First-principles data

ωB97M-V//r2SCAN+rVV10 run on methylated a-SiO₂ (SiOCH model) with 2.8 Si-CH₃ and 1.4 OH per nm², reaction C6H15OSi* + H* → C6H16OSi at a full inhibitor layer of (tert-butyl)(dimethylamino)dimethylsilane (bound by SiMe2(tBu)(NMe2) + H* → SiC6H15* + C2H7N; 0.7 per nm²), slab cell with a surface area of 1.45 nm² (remark: r2SCAN+rVV10 missed its lab check on layers' densities and losses; from a constrained structure, not a true saddle; one patch of a glass that a learned potential made; the products lie above the transition state; the saddle may be that of another motion; the slab may have a lower form) finished: activation energy (E_act) = 5.70 eV
r2SCAN+rVV10 run on Si(100)-(2×1), with one H on each dimer atom, reaction Si-H* + Mo(C6H6)2 → Si-Mo(C6H6)(C6H6·H)*, 1.18 nm² cell (remark: this method missed its lab check on barriers; a lower path may exist) finished: transition-state energy relative to the adsorbed state = 2.17 eV